Calculated properties

Q: What does PBEsol give for TaNiGa [F-43m] (-1% biaxial strain in the (001) plane)?
A: The strain energy is 3.168 meV per atom and the mean in-plane stress (negative in compression) is -3.365 GPa.

Q: What does PET-OMAD-S+D3(BJ) (machine-learned potential) give for As4S3O [P1] (-3% biaxial strain in the (001) plane)?
A: The strain energy is 10.09 meV per atom and the mean in-plane stress (negative in compression) is -2.904 GPa.

Task: estimate the PET-MAD-S 1.6 (machine-learned potential) result for In2Al2N3As [No. 6] (under biaxial strain of -2% in the (001) plane).
Answer: strain energy 8.525 meV per atom and mean in-plane stress (negative in compression) -4.572 GPa

Q: What does LDA give for Na2LiTlI4 [No. 65] (under biaxial strain of +0.5% in the (010) plane)?
A: The strain energy is 0.255 meV per atom and the mean in-plane stress (negative in compression) is 0.254 GPa.

Q: What does vdW-DF3-opt1 give for kesterite-type CZTS (under biaxial strain of +2.4% in the (001) plane)?
A: The strain energy is 5.454 meV per atom and the mean in-plane stress (negative in compression) is 1.859 GPa.

Task: estimate the PBEsol result for CaMgZn2Al [No. 119] (under biaxial strain of +1.5% in the (001) plane) (remark: doubtful).
Answer: strain energy 2.184 meV per atom

Q: What does TPSS give for Al4AsSb3 [P-4m2] (+2% uniaxial strain along [100])?
A: The strain energy is 2.791 meV per atom and the axial stress under uniaxial loading (tensile positive) is 1.598 GPa.

Q: What does N12 give for In3Ga2P4Sb [No. 160] (under biaxial strain of +0.8% in the (0001) plane)?
A: The strain energy is 1.245 meV per atom and the mean in-plane stress (negative in compression) is 1.083 GPa.

Q: What does SCAN+rVV10 give for AlB2N3 [No. 8] (uniaxially strained by -3% along [100], zero transverse strain)?
A: The strain energy is 7.118 meV per atom and the axial stress under uniaxial loading (tensile positive) is -8.629 GPa.

Task: estimate the rigid-ion Morse (force field) result for θ-Al2O3 [C2/m] (+1% biaxial strain in the (001) plane).
Answer: strain energy 1.933 meV per atom and mean in-plane stress (negative in compression) 3.474 GPa

Task: estimate the MACE-MPA-0 (machine-learned potential) result for In2Al4P3Sb3 [No. 156] (under biaxial strain of -1% in the (11-20) plane).
Answer: strain energy 1.807 meV per atom and mean in-plane stress (negative in compression) -1.098 GPa

Q: What does rigid-ion Morse (force field) give for magnesium orthosilicate [No. 164] (uniaxial strain ε = +3.6% along [11-20])?
A: The strain energy is 3.971 meV per atom and the axial stress under uniaxial loading (tensile positive) is 3.151 GPa.

Q: What does PET-OMat-S (machine-learned potential) give for cubic aluminum nitride [No. 216] (uniaxial strain ε = -0.75% along [111])?
A: The strain energy is 0.795 meV per atom and the axial stress under uniaxial loading (tensile positive) is -3.123 GPa.

Task: estimate the optPBE-vdW result for Ge2SiC [Pmm2] (+3% biaxial strain in the (001) plane, other dimensions held) (remark: doubtful: the k-mesh, or the interpolation on it, may be too coarse).
Answer: strain energy 19.19 meV per atom and mean in-plane stress (negative in compression) 5.889 GPa

Q: What does MACE-MPA-0+D3(BJ) (machine-learned potential) give for Mg2Al2S3Te2 [P-3m1] (-2.4% biaxial strain in the (0001) plane, other dimensions held)?
A: The strain energy is 10.99 meV per atom and the mean in-plane stress (negative in compression) is -3.244 GPa.

Task: estimate the rVV10 result for Zr2PbGeS6Se2 [No. 8] (under biaxial strain of +0.5% in the (100) plane).
Answer: strain energy 0.265 meV per atom and mean in-plane stress (negative in compression) 0.344 GPa

Q: What does LDA give for zinc-blende BeSe [F-43m] (+1% biaxial strain in the (001) plane, other dimensions held)?
A: The strain energy is 1.959 meV per atom and the mean in-plane stress (negative in compression) is 1.872 GPa.

Q: What does r2SCAN+D3(BJ) give for Li2H6PtO6 [No. 147] (under biaxial strain of -1.5% in the (0001) plane)?
A: The strain energy is 1.331 meV per atom and the mean in-plane stress (negative in compression) is -2.035 GPa.

Task: estimate the r2SCAN result for BeZnS2 [P-4m2] (+3% biaxial strain in the (001) plane).
Answer: strain energy 11.18 meV per atom and mean in-plane stress (negative in compression) 3.486 GPa

Q: What does PBEsol give for SrNiTeO6 [No. 149] (under biaxial strain of +2.4% in the (0001) plane)?
A: The strain energy is 12.06 meV per atom and the mean in-plane stress (negative in compression) is 6.010 GPa.

Task: estimate the r2SCAN result for Ca2In3GaTe8 [No. 6] (under biaxial strain of +2.4% in the (010) plane).
Answer: strain energy 7.418 meV per atom and mean in-plane stress (negative in compression) 1.376 GPa

Task: estimate the SevenNet-l3i5 (machine-learned potential) result for Pd2Ni [No. 139] (uniaxially strained by +3% along [001], zero transverse strain) (remark: doubtful: it relaxed to a cell whose proportions differ from the given one's by over 8%).
Answer: strain energy 8.673 meV per atom and axial stress under uniaxial loading (tensile positive) 6.192 GPa

Task: estimate the PET-MAD-S 1.6 (machine-learned potential) result for yttrium fluorosulfide [No. 62] (under biaxial strain of -3% in the (001) plane).
Answer: strain energy 14.25 meV per atom and mean in-plane stress (negative in compression) -3.937 GPa

Task: estimate the PET-OMAD-S+D3(BJ) (machine-learned potential) result for HfSSe [No. 156] (under biaxial strain of -1% in the (0001) plane).
Answer: strain energy 1.872 meV per atom and mean in-plane stress (negative in compression) -1.436 GPa

Task: estimate the r2SCAN result for YGaAl3N5 [No. 44] (under biaxial strain of +1.5% in the (100) plane, other dimensions fixed).
Answer: strain energy 7.246 meV per atom and mean in-plane stress (negative in compression) 6.287 GPa

Q: What does HSE06 give for CaPd2Sn [No. 166] (uniaxial strain ε = +4.5% along [1-100]) (remark: doubtful)?
A: The strain energy is 13.00 meV per atom.

Task: estimate the PBEsol result for CdGa4Bi4Te [No. 160] (under biaxial strain of +3% in the (11-20) plane, other dimensions fixed).
Answer: strain energy 16.47 meV per atom and mean in-plane stress (negative in compression) 2.513 GPa

Q: What does MACE-MPA-0 (machine-learned potential) give for K2NiF4-type dicalcium silicate (under +1.5% shear between [001] and [100])?
A: The strain energy is 0.874 meV per atom and the shear stress is 1.698 GPa.

Task: estimate the WC result for SrLa2SnO6 [No. 148] (uniaxial strain ε = -4.5% along [11-20]).
Answer: strain energy 14.65 meV per atom and axial stress under uniaxial loading (tensile positive) -6.314 GPa

Q: What does r2SCAN give for Cu2CdSiSeTe3 [No. 8] (uniaxial strain ε = -1% along [100])?
A: The strain energy is 0.553 meV per atom and the axial stress under uniaxial loading (tensile positive) is -0.666 GPa.

Q: What does Stillinger-Weber (force field) give for Cd3HgZn2Te6 [No. 8] (under biaxial strain of +1% in the (100) plane)?
A: The strain energy is 1.247 meV per atom and the mean in-plane stress (negative in compression) is 0.624 GPa.

Q: What does PET-MAD-S 1.6 (machine-learned potential) give for beryllium oxide [No. 136] (uniaxial strain ε = -1% along [110])?
A: The strain energy is 0.764 meV per atom and the axial stress under uniaxial loading (tensile positive) is -3.472 GPa.